According to DFT (r2SCAN), MnCoB2 (space group Pmc21) has a cell volume per atom of 8.0 Å³ per atom.

At the DFT (r2SCAN) level, Li2 O4 Si1 Sr1 (space group P3$_1$21) shows a cell volume per atom of 11.3 Å³ per atom.